Simulation summary

We ran HSE06 on MgCoPt2B in P4/mmm and found that its formation energy is -0.36 eV per atom. We ran LDA on Al2InLaO6 in R32 and found that its formation energy is -3.09 eV per atom. We ran MACE-MPA-0+D3(BJ) (machine-learned potential) on C4O2S4 in P21/c and found that its formation energy is -0.28 eV per atom. When CaO6Sc2Si in Cc is calculated with HSE06, the formation energy is -3.35 eV per atom. We ran r²SCAN on Hf8W in I4/mmm and found that its formation energy is 0.17 eV per atom. We ran HSE06 on Ag3C4CuN4S4 in P1 (remark: doubtful: it includes the strain energy of another functional's geometry) and found that its formation energy is 0.21 eV per atom. When NbS3SeW in R3m is calculated with r²SCAN+D3(BJ) (remark: doubtful: it includes the strain energy of another functional's geometry), the formation energy is -1.02 eV per atom. We ran PET-OMat-S (machine-learned potential) on BaGd2S3 in C2/m and found that its formation energy is -2.05 eV per atom. When Fr3HI2 in P-3m1 is calculated with GGA-PBEsol, the formation energy is -1.09 eV per atom. When AlZnSbO in P4/nmm is calculated with MACE-MPA-0 (machine-learned potential), the formation energy is -1.04 eV per atom. We ran HSE06 on InBiS2 in C2/m (remark: doubtful: it includes the strain energy of another functional's geometry) and found that its formation energy is -0.44 eV per atom. When Cl5NbSTl2 in I4mm is calculated with r²SCAN, the formation energy is -1.33 eV per atom. We ran r²SCAN+D3(BJ)-ATM+SOC on AlZnZr2 in Pmmm and found that its formation energy is -0.39 eV per atom. When Br2H2Hf2STe in Pm is calculated with RPA@r²SCAN, the formation energy is -1.19 eV per atom. When Ba2BrKO6 in Fm-3m is calculated with LDA, the formation energy is -1.85 eV per atom. We ran optB86b-vdW on Au4CoCuNi2 in P4mm (remark: doubtful: it includes the strain energy of another functional's geometry) and found that its formation energy is 0.10 eV per atom. We ran TM on ZnPb2SnS4 in C2/m (remark: doubtful: it includes the strain energy of another functional's geometry) and found that its formation energy is -0.52 eV per atom. We ran r²SCAN on BInLi2S4 in Ama2 and found that its formation energy is -0.97 eV per atom. When Fe3Mn4Ni in Fmmm is calculated with RPA@PBEsol (remark: doubtful: it includes the strain energy of another functional's geometry), the formation energy is 0.09 eV per atom. When Co2Hf2InIr2Zn in P-4m2 is calculated with MS0, the formation energy is -0.61 eV per atom. We ran PET-OMAD-S (machine-learned potential) on AgBr5ClCs2Sn in I4mm and found that its formation energy is -1.26 eV per atom. When AlGaSSe2 in Cm (Cm-ordered, unlike-pair fraction 57%) is calculated with WC (remark: doubtful: it includes the strain energy of another functional's geometry), the formation energy is -0.76 eV per atom. We ran GGA-PBEsol on Fe3Pt in P4/mmm and found that its formation energy is -0.05 eV per atom. When MgSnO3 in R32 is calculated with SevenNet-l3i5 (machine-learned potential), the formation energy is -2.06 eV per atom.